Simulation summary

According to LDA, a Sn-on-Ga substitution (site 2 of 2) in Ga3Al2B3P8 (P222) (substituted fraction x = 1/6) (remark: doubtful: it includes the strain energy of another functional's geometry) has an energy of substitution of 1.57 eV.

According to r²SCAN, the (010) surface of InAlTe3 (P21/c) (8.1 Å film) has an average nearest-neighbor distance ⟨dNN⟩ of 2.618 Å, a slab thickness between the outermost nuclei of 7.408 Å and a shortest interatomic distance of 2.511 Å.

At the PBEsol level, the Co2NiGa3(10-10) surface (P-3m1) (t_film = 3.5 Å) shows a surface energy γ of 1.91 J m-2.

At the r²SCAN level, the Pd2Si(311) surface (Fm-3m) (t_film = 11.9 Å) shows an average nearest-neighbor distance ⟨dNN⟩ of 2.403 Å, a slab thickness between the outermost nuclei of 10.85 Å and a shortest interatomic distance of 2.322 Å.

According to PBEsol, the (11-20) surface of Fr2HCl (R-3m) (14.2 Å film) has a surface energy γ of 0.18 J m-2.

According to r2SCAN+D3(BJ), a 2D sheet of Hf2Sn2PtSe10 has a conduction band minimum below the vacuum level of 4.91 eV.

At the HSE06+D3(BJ) level, a neutral S vacancy (site 6 of 7) in Nb2Mo2S7Se (P3m1) (supercell size: 36 atoms, reference: pure elements) (remark: doubtful: it includes the strain energy of another functional's geometry) shows a formation energy E_f of 4.05 eV.

According to HSE12s, the RhPt3(100) surface (I4/mmm) (t_film = 7.8 Å) has an average DOS within approximately ±0.2 eV of the Fermi level of 0.991 states/eV per atom.

According to r2SCAN+rVV10, a neutral S vacancy (site 4 of 5) in Ti2Mo2S5Te3 (P3m1) (36-atom cell, from the pure elements) has a formation energy E_f of 3.43 eV.

At the HSE06 level, B substituting for C (next to 4 Ge) in SnGe5C2 (Cm) (1 in 8) shows an average DOS within approximately ±0.4 eV of the Fermi level of 0.063 states/eV per atom.

At the HSE06 level, Ti8C4NO3 (R-3m) shows a bulk modulus B0 of 259 GPa.

At the rev-vdW-DF2 level, the (100) surface of Pt4Pd4Bi (I4/mmm) (8.5 Å film) shows an average DOS within approximately ±0.2 eV of the Fermi level of 1.198 states/eV per atom.

According to PET-MAD-S 1.6 (machine-learned potential), Mg2C (Fm-3m) has a volume per atom of 13.4 Å3/atom.

At the HSE06 level, the MnRh5In4(110) surface (P4/mmm) (t_film = 8.9 Å) (remark: doubtful: it includes the strain energy of another functional's geometry) shows a surface energy γ of 1.49 J m-2.

At the optB88-vdW level, Ta substituting for W (site 2 of 3) in W3MoSe3Te5 (Cm) (1 in 6) (remark: doubtful) shows a total magnetic moment per cell of 0.001 Bohr magnetons and a highest spin magnetic moment among all atomic sites of 0.000 Bohr magnetons.

At the PBEsol+DMFT level, KMnCl3 (P-1) shows a maximum PM-phase persistent d-shell moment of 4.849 Bohr magnetons and a largest instantaneous d-electron local moment of 4.864 Bohr magnetons.

At the r2SCAN50 level, Mo4S5Te3 (Pm) (remark: doubtful: the cells may be in different spin or electronic states, so their differences needn't come from the stated change) shows a theoretical largest spacing between adjacent energy levels near the Fermi level of 2.542 eV and a theoretical ε(lowest unoccupied) − ε(highest occupied) of 2.542 eV.

According to PBEsol, a neutral Sc vacancy (next to 8 Au and 6 In) in Sc2Au3In (P-3m1) (36-atom cell, from the pure elements) has a formation energy E_f of 2.74 eV.

According to r²SCAN, MoRu4Al3 (I4/mmm) has a volume per atom of 13.6 Å3/atom.

At the EAM (force field) level, Ag9Cu (C2/m) shows a shear modulus (VRH average) of 30.85 GPa, a Young's modulus (Voigt–Reuss–Hill average) of 84.57 GPa, a Poisson's ratio νH in the Hill approximation of 0.370, a longitudinal sound velocity vl (polycrystalline) of 3.805 km s⁻¹, a polycrystalline shear wave velocity of 1.726 km s⁻¹ and a Debye temperature from elastic wave velocities of 227.2 K.

According to PBEsol, a Ni-on-Co substitution in CoPtPdCu (P4mm) (substituted fraction x = 1/8) (remark: doubtful) has a total magnetic moment per cell of 19.08 Bohr magnetons.

According to SevenNet-l3i5 (machine-learned potential), Ca2ZrO4 (Pbam) has a volume per atom of 13.7 Å3/atom.

According to HSE06, a Sn-on-Al substitution (next to 6 Rh and 2 Ru) in RuRh5Al6 (Immm) (substituted fraction x = 1/12) (remark: doubtful) has an energy of substitution of 2.24 eV.

According to HSE06, KRhTe2 (R-3m) has a theoretical largest spacing between adjacent energy levels near the Fermi level of 0.980 eV and a theoretical ε(lowest unoccupied) − ε(highest occupied) of 0.980 eV.

At the PBEsol+DMFT level, a neutral Pd vacancy (site 4 of 4) in Ca2MnPd9 (P4/mmm) (24-site supercell) shows a maximum PM-phase persistent d-shell moment of 4.082 Bohr magnetons and a largest instantaneous d-electron local moment of 4.152 Bohr magnetons.

According to r2SCAN+D3(BJ), a 2D sheet of SnSSe (P2/m) (2 ML) has a cleavage energy Ecl of 0.31 J m-2.

According to r2SCAN+SOC, Mo6Cr7 (R-3m) has an average DOS within approximately ±0.4 eV of the Fermi level of 1.043 states/eV per atom.

At the PBEsol level, Zn substituting for Si (next to 3 Co, 4 Hf, 1 Nb and 1 Si) in HfNbCoSi2 (C2/m) (1 in 12) shows an average DOS within approximately ±0.4 eV of the Fermi level of 0.621 states/eV per atom.

According to r2SCAN+D3(BJ)-ATM, the (110) surface of B2 ScZn (Pm-3m) (9.3 Å film) has an average DOS within approximately ±0.2 eV of the Fermi level of 1.202 states/eV per atom.

At the r2SCAN+SOC level, a neutral Sc vacancy (site 2 of 3) in YSc3Cu4 (P4/mmm) (supercell size: 32 atoms, reference: pure elements) shows a formation energy E_f of 1.91 eV.

According to HSE06, a neutral Ba vacancy in Ba2YAg3Bi4 (P-4m2) (supercell size: 30 atoms, reference: pure elements) (remark: doubtful: it includes the strain energy of another functional's geometry) has a formation energy E_f of 2.30 eV.

At the r2SCAN-L level, the Pd3Te(110) surface (I-4) (t_film = 14.4 Å) shows an average DOS within approximately ±0.2 eV of the Fermi level of 0.441 states/eV per atom.